r2SCAN+rVV10 gives C16H20CuMo6N6O22 [P-1] a B/G of 2.05, a vl of 4.21 km s⁻¹, a sound velocity vT (shear mode) of 2.29 km s⁻¹, a vm of 2.55 km s⁻¹, a Debye temperature TD of 350 K and a minimum lattice thermal conductivity κ_min of 1.0 W m-1 K-1.

r2SCAN+rVV10 predicts that Al2RaS4 [Cccm] has a mean Bader atomic volume of radium of 31.2 Å³, a mean Bader atomic volume of aluminum of 5.1 Å³ and a mean Bader atomic volume of sulfur of 35.1 Å³.

HSE06 gives CuBiCaSe3 [P2_1/m] a calculated E_gap of 1.7 eV.

r2SCAN+rVV10 shifted to the HSE06 gap gives NbS2Br2 [P-1] a static index of refraction (electronic only) of 2.46, a high-frequency relative permittivity of 6.05, a real part of the complex refractive index at 589 nm of 2.63, a zero-frequency electronic birefringence Δn(0) of 0.203, a birefringence value (Δn) at λ = 589 nm of 0.290 and an energy at which direct absorption first reaches 1 per micrometre of 2.63 eV.

r2SCAN+rVV10 gives BiGaAlSe4 [P4/nnc] a density of states effective mass for electrons of 3.0 mₑ, a 300 K effective density of conduction-band states NC of 1.3e+20 cm⁻³, a splitting between the lowest and second-lowest conduction bands of 0.00 eV, a hole eff. mass of 1.8 mₑ, a hole DOS effective mass of 3.9 mₑ and an effective density of states in the valence band at room temperature of 1.9e+20 cm⁻³.

r2SCAN+rVV10 predicts that Pu2CsBr6 [C2/m] has a magnetization of 0.34 T.

r²SCAN gives Zn2Au8Ca [C2/m] a N(EF) including spin-orbit coupling of 0.22 per eV per atom.

r2SCAN+U gives CaMo3O13P3 [P2_1/m] a B/G of 2.06, a vl of 5.76 km s⁻¹, a sound velocity vT (shear mode) of 3.13 km s⁻¹, a vm of 3.49 km s⁻¹, a Debye temperature TD of 442 K and a minimum lattice thermal conductivity κ_min of 1.2 W m-1 K-1.

r²SCAN gives Al4AuSr2Si3 [P-4m2] an ε″ (interband, 0.5 eV) of 70, an ε″ (interband, 0.75 eV) of 30, an ε″ (interband, 1 eV) of 19, an ε″ (interband, 1.25 eV) of 20, an ε″ (interband, 1.5 eV) of 24 and an ε″ (interband, 2 eV) of 20.

r²SCAN gives Rh5Gd8C12 [C2/m] a logarithmic volume derivative of the magnetic moment of 0.05 and a bulk modulus of 110 GPa.

r²SCAN predicts that RhCoHf2 [P4/mmm] has a real part of the dielectric function at 633 nm of 3.3 and an imaginary dielectric function ε2(633 nm) of 14.

r²SCAN predicts that Mg4La3Si4 [Immm] (remark: metallic, and in good metals electrons carry most of the heat) has a B/G of 1.38, a vl of 5.60 km s⁻¹, a sound velocity vT (shear mode) of 3.40 km s⁻¹, a vm of 3.75 km s⁻¹, a Debye temperature TD of 390 K and a minimum lattice thermal conductivity κ_min of 0.84 W m-1 K-1.

r²SCAN gives ZrPaLiS4 [Imma] a magnitude of ms(Pa) with SOC of 0.80 Bohr magnetons, a magnitude of ms(Zr) with SOC of 0.35 Bohr magnetons and a total spin mag. moment incl. SO coupling of 1.76 μB per formula unit.

r2SCAN+rVV10 gives Os2BaO8 [C2/m] a NN Os–O separation of 1.74 angstrom and a NN Ba–O separation of 2.78 angstrom.

r²SCAN gives Ti12Al3Si [Pmmm] a DOS at the Fermi level of 1.02 per eV per atom.

r²SCAN predicts that Sr3CrN4 [Pbca] has a C11 of 143 GPa, a C12 of 36.1 GPa, a C13 of 50.0 GPa, a C22 of 102 GPa, a C23 of 47.6 GPa and a C33 of 152 GPa.

r²SCAN gives Pt2CoS4 [Imma] a CIELAB lightness of 77, a colour parameter a* of -2, a CIELAB b* (+ yellow, − blue) of 6 and a CIE 1976 a,b chroma of 7.

r²SCAN gives K6H3ClF2 [C2/m] a hole effective mass along the b axis of 4.1 mₑ and an effective mass of holes in a direction inclined at 20° to [101] of 14 mₑ.

r²SCAN predicts that TlGeIrO6 [P-31c] has a ΔEf of -1.1 eV/atom.

r²SCAN gives InCuRhSr [R3m] a ΔEf of -0.3 eV/atom.

r²SCAN predicts that AlNi2Zr5 [I4/mmm] has a NN Zr–Ni separation of 2.75 angstrom and a NN Zr–Al separation of 3.09 angstrom.

r2SCAN+rVV10 gives RhAgTe4 [P2/m] a ρλ figure of merit along the worst transport axis of 91.2 ×10⁻¹⁶ Ω m².

r2SCAN + spin-orbit coupling predicts that Ba2PdCl6 [P21/c] has a spin-orbit-induced spin splitting in the valence band of 0.00 meV, a valence-band spin-splitting coefficient α of 0.00 eV Å, a SOC-induced conduction-band spin splitting of 0.00 meV and a conduction-band spin-splitting coefficient α of 0.00 eV Å.

r²SCAN predicts that Sn2BaIF5 [Pmma] has a mean Bader atomic volume of barium of 23.2 Å³, a mean Bader atomic volume of tin of 22.6 Å³, a mean Bader atomic volume of iodine of 45.9 Å³ and a mean Bader atomic volume of fluorine of 14.1 Å³.

r2SCAN+U predicts that WVAlO6 [P-31c] has an O 2p electron count per atom (filled states) of 5.0 and a barycentre of the filled part of the O 2p band referenced to the valence band edge Ev of -3.93 eV.

r2SCAN+rVV10 gives Cr3Mn3Te8 [R-3m] a ρλ figure of merit along the worst transport axis of 138 ×10⁻¹⁶ Ω m² and a transport spin polarization of 100 %.

r²SCAN predicts that Au2Ag7 [P-31m] has a Drude plasma frequency of 7.95 eV, a vF,rms of 12.8 ×10⁵ m/s, a product of electrical resistivity ρ and carrier mean free path λ of 10.3 ×10⁻¹⁶ Ω m², a smallest intraband plasma frequency of 7.33 eV, a maximum Drude plasma frequency of 8.24 eV and a ρλ along the most favorable axis of 9.63 ×10⁻¹⁶ Ω m².

r2SCAN+U predicts that GaFe2BiO6 [C2/c] has a conduction-band effective mass of 2.00 mₑ.

r2SCAN+rVV10 gives Rb3LiCe2S6 [C2/m] an energy spacing of the two uppermost valence bands of 0.00 eV.

r²SCAN predicts that the 119Sn Mössbauer spectrum of Nb5Sn [Cmmm] has a Sn isomer shift δ (vs. CaSnO3 or SnO2) of 1.47 mm/s, a Sn quadrupole splitting of 0.65 mm/s, a principal EFG component Vzz at the Sn site of -6.90 ×10²¹ V/m² and a tin electric field gradient (EFG) asymmetry parameter of 0.91.

r²SCAN predicts that Ag4AsSe5 [I4] has a mean Bader atomic volume of silver of 18.2 Å³, a mean Bader atomic volume of arsenic of 17.4 Å³ and a mean Bader atomic volume of selenium of 23.8 Å³.

r²SCAN gives Rh2PdMgO6 [Cmmm] a mean atomic volume of 11 Å3/atom.